Simulation summary

Compound; Symmetry; Theory; Result
OsC2O2I2; P-1; DD-r2SCANH with spin-orbit coupling; calculated band gap 4.1 eV
Be2TaC2; P-3m1; r2SCAN meta-GGA; volume 9 Å³/atom
Ru4Ta3Li (1 1 2); I4/mmm; r2SCAN meta-GGA; surface energy 2.9 J/m2
Ni6SnSb; P4/mmm; r2SCAN meta-GGA; "density 9.81 g/cm³; energy above competing phases 13 meV/atom; cohesive energy 4.33 eV/atom; states at Fermi level 0.45 per eV per atom"
Ag5Cu; P4/nmm; r2SCAN meta-GGA; magnetic moment 0.0 μB/atom
Sc2NSe (11-20); R-3m; r2SCAN meta-GGA; adsorption energy of whole NH3 in r2SCAN -1.18 eV
MgRaF4 (0 1 0); Cmcm; r2SCAN+rVV10; ionization potential 8.6 eV
Ti2HfO; Cmmm; r2SCAN meta-GGA; "density 8.31 g/cm³; energy above competing phases -45 meV/atom; cohesive energy 6.20 eV/atom; states at Fermi level 0.48 per eV per atom"